* BaYCuS3 (Cmcm): r2SCAN Cu-site Vzz -1.42 ×10²¹ V/m², electric field gradient asymmetry η at the copper nucleus 0.53, magnitude of e²qQ/h at the Cu site 7.55 MHz, highest ν_NQR(Cu) 3.95 MHz
* AgAlLa (C2/m): r2SCAN elastic constant C46 6.6 GPa
* Co4Zn (I4/m): r2SCAN elastic constant C11 258 GPa, elastic constant C12 128 GPa, elastic constant C13 170 GPa, elastic constant C33 233 GPa, elastic constant C44 132 GPa, elastic constant C66 99.5 GPa
* SScSeY (R3m): r2SCAN absorptive part of the interband relative permittivity at 0.5 eV 52, absorptive part of the interband relative permittivity at 0.75 eV 58, absorptive part of the interband relative permittivity at 1 eV 31, absorptive part of the interband relative permittivity at 1.25 eV 21, absorptive part of the interband relative permittivity at 1.5 eV 18, absorptive part of the interband relative permittivity at 2 eV 11
* OPoZr (P4/nmm): r²SCAN+rVV10 O-site Vzz 2.08 ×10²¹ V/m², electric field gradient asymmetry η at the oxygen nucleus 0.00, magnitude of e²qQ/h at the O site 1.29 MHz, highest ν_NQR(O) 0.386 MHz
* S4Sc3 (I4/mmm): r2SCAN lightness (L*) 55, CIELAB a* -11, CIE 1976 b* coordinate -7, CIE 1976 a,b chroma 13
* ScNpO4 (Cmmm): r2SCAN effective hole mass along the crystallographic c axis 4.2 m_0
* Ca2MgPt2 (C2/c): r2SCAN Ca-site Vzz 2.84 ×10²¹ V/m², electric field gradient asymmetry η at the calcium nucleus 0.72, magnitude of e²qQ/h at the Ca site 2.80 MHz, highest ν_NQR(Ca) 0.568 MHz, Mg-site Vzz -2.66 ×10²¹ V/m², electric field gradient asymmetry η at the magnesium nucleus 0.33
* GeScY (P-62m): r2SCAN Y 4d orbital occupancy per atom 2.1, occupied Y 4d band centre relative to EF -1.83 eV, Sc 3d orbital occupancy per atom 1.8, occupied Sc 3d band centre relative to EF -1.53 eV, Ge 4s orbital occupancy per atom 1.4, occupied Ge 4s band centre relative to EF -8.55 eV
* SrAl12O19 (P63mc): r2SCAN Bader partial charge averaged over Sr sites 1.64 e, Bader partial charge averaged over Al sites 2.58 e, Bader partial charge averaged over O sites -1.72 e
* C14H17NO6S (P-1): r²SCAN+rVV10 shifted to the HSE06 gap photon energy hν at the 1 per micron onset of direct absorption 3.60 eV, calculated energy difference ΔE (absorption onset minus band gap) 0.14 eV, photon energy hν at the 10 per micron onset of direct absorption 3.64 eV, direct-transition absorption coefficient α(589 nm) 0.00 per μm, ideal solar cell efficiency η (thickness L = 0.5 μm, direct absorption) 1.0 %
* C16H20N2O2 (P1): HSE06 calculated minimum vertical gap between the valence and conduction bands 5.46 eV, bandgap calculated with spin–orbit coupling (SOC) 5.44 eV
* Sc2TaIr9 (P4/mmm): r2SCAN reflectance at a wavelength of 450 nm 57 %, reflectance at a wavelength of 550 nm 52 %, reflectance at a wavelength of 633 nm 57 %, reflectance at a wavelength of 650 nm 56 %
* Hf3TiBi4 (Pmmn): r²SCAN+rVV10 Bader partial charge averaged over Hf sites 0.90 e, Bader partial charge averaged over Ti sites 0.91 e, Bader partial charge averaged over Bi sites -0.90 e
* Au3Cu4Zn2 (P-1): r2SCAN bare conduction-electron plasma energy Ep 8.10 eV, minimum unscreened plasma energy over polarizations 7.56 eV, −Re(ε)/Im(ε) at a wavelength of 633 nm 3.0, fraction of incident sunlight absorbed by an opaque specimen 19 %, luminous transmittance of a 10 nm thick film 48 %, spectral extent of optical hyperbolicity 0.00 eV
* In3SnSr2Zn4 (P-4m2): r2SCAN average volume per atom 24.0 Å³/atom
* LiRuSn4 (I4/mcm): r2SCAN density of electronic states at εF 0.37 per eV per atom
* Dy2ReC2 (Pnma): r2SCAN wavelength of the dip in reflectivity 490 nm, reflectivity at the dip 40 %
* CdCl2Cs2I2 (I4/mmm): r²SCAN+rVV10 magnitude of e²qQ/h at the Cl site 21.6 MHz, highest ν_NQR(Cl) 10.8 MHz
* Ca5N5Nb (Cm): r2SCAN ΔE_hull 18 meV/atom, cohesive energy of the solid 4.96 eV/atom, ρ 3.36 g/cm³
* NiRuSi2 (P2_1): r2SCAN fraction of incident sunlight absorbed by an opaque specimen 53 %, luminous transmittance of a 10 nm thick film 23 %, spectral extent of optical hyperbolicity 0.00 eV, average interband ε₂ between 800 and 2500 nm 19
* monoclinic Bi4O12Ti3: r²SCAN shifted to the HSE06 gap + spin-orbit coupling refractive index extrapolated to infinite wavelength 2.42, clamped-ion dielectric permittivity ε(∞) 5.86, refractive index at 589 nm 2.52, optical birefringence (λ → ∞) 0.063, Δn at 589 nm 0.076, Abbe number 20; vs lab value: Bi4O12Ti3 (phase not stated): refractive index 2.6725 (at 589 nm)
* gamma-AlBaF5: r²SCAN shifted to the HSE06 gap refractive index extrapolated to infinite wavelength 1.47, clamped-ion dielectric permittivity ε(∞) 2.17, refractive index at 589 nm 1.48, optical birefringence (λ → ∞) 0.004, Δn at 589 nm 0.004, Abbe number 110
* CrIr2Mo (Pmm2): r2SCAN avg. Bader vol. (Mo) 12.4 Å3, avg. Bader vol. (Cr) 9.6 Å3, avg. Bader vol. (Ir) 17.4 Å3
* CsHg2I6U (R-3): r²SCAN+U magnitude of e²qQ/h at the I site 323 MHz, highest ν_NQR(I) 97.0 MHz
* GaHf2N (R3m): r2SCAN Hf 5d orbital occupancy per atom 2.7, occupied Hf 5d band centre relative to EF -3.04 eV, Ga 4s orbital occupancy per atom 1.1, occupied Ga 4s band centre relative to EF -6.31 eV, Ga 4p orbital occupancy per atom 2.2, occupied Ga 4p band centre relative to EF -2.71 eV
* GeRh4Sc3 (P4/mmm): r2SCAN ρλ figure of merit along the worst transport axis 20.1 ×10⁻¹⁶ Ω m²
* PSTh (P4/nmm): r2SCAN (remark: metallic, and in good metals electrons carry most of the heat) K/μ 2.03, speed of sound (longitudinal) 4.77 km s⁻¹, vt 2.60 km s⁻¹, Debye sound velocity vD 2.90 km s⁻¹, Debye temperature θD 310 K, amorphous limit of the lattice thermal conductivity 0.72 W/m-K
* Ba2Ga4InPd3 (P-4m2): r2SCAN lightness (L*) 83, CIELAB a* -4, CIE 1976 b* coordinate 10, CIE 1976 a,b chroma 11
* AuCrGeSe3 (Cmcm): r2SCAN distance between the nearest gold and selenium atoms 2.46 Å, distance between the nearest chromium and selenium atoms 2.55 Å, distance between the nearest germanium and selenium atoms 2.62 Å
* cubic Sn3Y: r2SCAN elastic constant C11 70.4 GPa, elastic constant C12 59.3 GPa, elastic constant C44 26.1 GPa
* Ba3NF3 (P21/m): r2SCAN average volume per atom 22.8 Å³/atom